DFT results

* clean W(110), (cyclopentadienyl)tris(dimethylamido)hafnium adsorbed on a full inhibitor layer of benzaldehyde (bound by benzaldehyde → C7H5O* + ½ H2; 2.0 per nm²), surface cell area 1.48 nm²: rev-vdW-DF2//r2SCAN+rVV10 (remark: not checked against measurements) molecular adsorption energy (negative if bound) -0.80 eV
* methylated a-SiO₂ (SiOCH model) with 2.8 Si-CH₃ and 1.4 OH per nm², PH3 adsorbed, surface cell area 1.45 nm²: HSE06-D3(BJ)//r2SCAN+rVV10 (remark: not checked against measurements; one patch of a glass that a learned potential made; the slab may have a lower form) molecular adsorption energy (negative if bound) -0.51 eV
* clean Cu(111), HfCl4 adsorbed on a full inhibitor layer of methanethiol (bound by MeSH → CH3S* + ½ H2; 6.1 per nm²), less one molecule per cell,, surface cell area 1.48 nm²: optB88-vdW//r2SCAN+rVV10 (remark: not checked against measurements; the inhibitors move aside, over an unknown barrier) molecular adsorption energy (negative if bound) -1.72 eV
* amorphous Al2O3 with 7.2 OH per nm², carrying the product of O-H* + RuO4 → O-RuO3(OH)*, H2 adsorbed, 1.11 nm² cell: r2SCAN+rVV10 (remark: not checked against measurements; one patch of a glass that a learned potential made; the slab has a lower form) molecular adsorption energy (negative if bound) -0.11 eV
* clean Ru(0001), (cyclopentadienyl)tris(dimethylamido)hafnium adsorbed on a full inhibitor layer of methanethiol (bound by MeSH → CH3S* + ½ H2; 6.3 per nm²), less one molecule per cell,, surface cell area 1.57 nm²: r2SCAN+rVV10 (remark: not checked against measurements) molecular adsorption energy (negative if bound) -0.78 eV
* Cu₂O(100) with 5.6 bridging OH per 100 Å² (model for the native oxide on copper), (cyclopentadienyl)tris(dimethylamido)hafnium adsorbed, surface cell area 1.43 nm²: rev-vdW-DF2//r2SCAN+rVV10 (remark: not checked against measurements) molecular adsorption energy (negative if bound) -0.96 eV
* amorphous Si₃N₄ with 4.3 NH₂ and 4.3 NH per 100 Å² of surface, B2H6 adsorbed, surface cell area 1.16 nm²: optB88-vdW//r2SCAN+rVV10 (remark: not checked against measurements; one patch of a glass that a learned potential made; the slab has a lower form) molecular adsorption energy (negative if bound) -0.48 eV
* pristine TiN(100), tetrakis(dimethylamido)hafnium adsorbed, surface cell area 1.16 nm²: rev-vdW-DF2//r2SCAN+rVV10 (remark: not checked against measurements) molecular adsorption energy (negative if bound) -2.52 eV
* amorphous HfO2 with 6.7 OH per nm², (cyclopentadienyl)tris(dimethylamido)hafnium adsorbed on a full inhibitor layer of iodoethane (bound by EtI → C2H5* + I*; 1.7 per nm²), 1.19 nm² cell: ωB97M-V//r2SCAN+rVV10 (remark: not checked against measurements; one patch of a glass that a learned potential made) molecular adsorption energy (negative if bound) -1.13 eV
* amorphous Ta₂O₅ surface bearing 4.7 OH groups per nm², acetylacetone (enol) adsorbed, surface cell area 1.27 nm²: optB88-vdW//r2SCAN+rVV10 (remark: not checked against measurements; one patch of a glass that a learned potential made; the slab has a lower form) molecular adsorption energy (negative if bound) -1.46 eV
* bare C54-phase TiSi₂(001), (1,3-cyclohexadiene)(p-cymene)ruthenium adsorbed, surface cell area 1.57 nm²: optB88-vdW//r2SCAN+rVV10 (remark: not checked against measurements; the adsorbed molecule has a nearly broken bond; the slab has a lower form) molecular adsorption energy (negative if bound) -2.92 eV
* clean Pt(111), MoCl5 adsorbed on a full inhibitor layer of bis(dimethylamino)dimethylsilane (bound by SiMe2(NMe2)2 → SiC6H17N2* + ½ H2; 1.2 per nm²), less one molecule per cell,, surface cell area 1.67 nm²: optB88-vdW//r2SCAN+rVV10 (remark: not checked against measurements; its electronic state is in doubt) molecular adsorption energy (negative if bound) -2.91 eV